We ran r²SCAN on Ti in place of an interfacial Al atom in the NiAl(110)/Ru(0001) coincidence cell (ground-state site, 1 solute atom / 0.93 nm², 8:15 surface-cell match, in-plane rotation 30°, strain in Ru -0.2% and -2.2%) (remark: an idealized interface, with no sites tried inside the Ru) and found that its shortest Ti-Ru distance from the solute is 2.32 Å, its shortest Ti-Ni distance from the solute is 2.49 Å, its shortest Ti-Al distance from the solute is 2.80 Å, its Bader charge of the Ti solute is 1.40 e and its Voronoi volume of the Ti solute is 12.9 Å³.